First-principles data

[r2SCAN+U] MgMnTi2O6 (R3): calculated least direct gap = 2.58 eV
[HSE06 (on a learned potential's structures, which DFT didn't relax again where its forces were small, with any size correction from that potential's own relaxations, and in HSE06's lattice)] NdCrO3 (Pnma) (remark: here with no correction for the supercell's size): migration barrier for O by vacancies along the easiest path, by HSE06 = 0.94 eV
[r2SCANh] SrCa₇Nb₁₆O₃₂ (Cm): magnetic moment = 0.0 μB per atom
[DD-RSH-CAM with spin-orbit coupling] USb2O6 (C2/m): calculated excess of the least direct gap over the band gap by DD-RSH-CAM = 0.00 eV
[HSE06 hybrid DFT] Y₃₆Mo₅TeO₇₂ (P1̄): calculated band gap with spin-orbit coupling = 3.64 eV
[r2SCAN meta-GGA] Ba3Ag4Cd4 (Immm): density = 6.94 g/cm³, energy above competing phases = 17 meV/atom, cohesive energy = 2.28 eV/atom, states at Fermi level = 0.52 per eV per atom
[r2SCAN meta-GGA] Fe₅AlSi₄ (P2₁): shear modulus = 120 GPa, Young's modulus = 297 GPa
[r2SCAN meta-GGA] SrPtGa (Pnma): magnetic moment = 0.0 μB per atom
[DD-RSH-CAM with spin-orbit coupling] Rb₃TaO₄ (I4̄2m): calculated excess of the least direct gap over the band gap by DD-RSH-CAM = 0.09 eV
[a hydrogen-like model (on r2SCAN's band mass)] ordered Ge₀.₁₈₇₅Si₀.₈₁₂₅ (P1), B_Si center (remark: a hydrogen-like estimate): defect's deepest level, from the nearer band edge = 0.03 eV, B's acceptor level above the valence-band top = 0.03 eV
[r2SCAN meta-GGA] GdPtZn₂ (Cmcm), (170) face: surface energy = 1.2 J/m²
[r2SCAN+rVV10] Ba₃Bi₅ (Fdd2): elongation of the equilibrium shape = 1.05, flatness of the equilibrium shape = 1.11, share of the equilibrium shape on its main form of face = 28 %, mean surface energy of the equilibrium shape = 0.517 J/m², formation energy of a 5 nm particle = -0.742 eV per atom, sphericity of the equilibrium shape = 0.95
[HSE06 hybrid DFT] Pr₃ErO₆ (Ia3̄) (remark: 4f levels left out): calculated least direct gap = 4.72 eV
[r2SCAN meta-GGA] CeCo₂Si₂ (I4/mmm): bulk modulus = 129 GPa
[r2SCAN meta-GGA] Zr₃₁MoN₃₂ (Pm3̄m): bulk modulus = 265 GPa
[r2SCAN meta-GGA] Cu₂ZnSnSe₂S₂ (Fmm2): bulk modulus = 70 GPa
[HSE06 hybrid DFT] Ge₅As₂Te₈ (P3̄m1): calculated band gap = 0.2 eV
[r2SCAN meta-GGA] CuAlSnSe4 (I-4): shear modulus = 23 GPa, Young's modulus = 59 GPa
[HSE06 hybrid DFT] Ga₂GeO₅ (Cmcm): calculated least direct gap = 4.76 eV
[HSE06 hybrid DFT] Ag2MoBr6 (R-3): calculated least direct gap = 0.40 eV
[r2SCAN meta-GGA] HfZrC (C2/m): density = 9.27 g/cm³, energy above competing phases = 41 meV/atom, cohesive energy = 7.28 eV/atom, states at Fermi level = 0.58 per eV per atom
[HSE06 hybrid DFT] Y₂Te₃ (Fddd): calculated band gap = 1.2 eV
[r2SCAN meta-GGA] NiAl₂ (I4/mmm), (103) face, treated as non-magnetic: surface energy = 1.8 J/m²
[r2SCAN meta-GGA] ZrNbNi₆ (P4/mmm): volume = 13 Å³ per atom
[r2SCAN meta-GGA] Ni₅SiB (P4/nbm), (211) face, treated as non-magnetic: work function = 4.9 eV
[r2SCAN+rVV10] ScTi₂Sn (Cmcm): mean surface energy of the equilibrium shape = 1.59 J/m², share of the equilibrium shape on its main form of face = 34 %, flatness of the equilibrium shape = 1.1, elongation of the equilibrium shape = 1, sphericity of the equilibrium shape = 0.94, formation energy of a 5 nm particle = -0.135 eV per atom
[r2SCAN meta-GGA] Ta₂WRu (Fm3̄m), (110) face: work function = 4.7 eV
[r2SCAN meta-GGA] RuO₃ (P6₃22), (0001) face: work function = 6.5 eV
[r2SCAN meta-GGA] Nb32AsN24 (P4/mmm), no spin: density = 8.23 g/cm³, cohesive energy = 6.73 eV/atom, states at Fermi level = 0.368 per eV per atom
[r2SCAN meta-GGA] Tb₆AuSb₅ (C2/m): density = 8.30 g/cm³, energy above competing phases = 82 meV/atom, states at Fermi level = 0.52 per eV per atom
[r2SCAN+rVV10] La₃N₂Cl₃ (Cmcm): volume = 22 Å³ per atom
[the study of adsorption in HSE06+D4 (starting from r2SCAN's structures)] Y₄CN (R3̄m), (0001) face (remark: on one of two sides that nearly tie): adsorption energy of H by HSE06+D4 = -1.53 eV, adsorption energy of H less that of N by HSE06+D4 = 1.14 eV